Computed values

With r²SCAN+rVV10, we obtain for an unsupported (001) nanosheet comprising 6 cationic layers of m-Hf₀.₅Zr₀.₅O₂ (P21/c) (Hf and Zr in alternate planes, with 2 H2O taken up on each face per 27 Å² cell) (remark: not checked against measurements; sensitive to the arrangement of H) a mean bond length of O bound to 2 cations (at the face with the lower vacuum level) of 2.04 Å, a mean Bader charge of O bound to 2 cations (at the face with the lower vacuum level) of -1.28 e, a mean bond length of O bound to 3 cations (at the face with the lower vacuum level) of 2.10 Å, a mean Bader charge of O bound to 3 cations (at the face with the lower vacuum level) of -1.31 e, a mean bond length of O bound to 4 cations (at the face with the lower vacuum level) of 2.21 Å and a mean Bader charge of O bound to 4 cations (at the face with the lower vacuum level) of -1.35 e.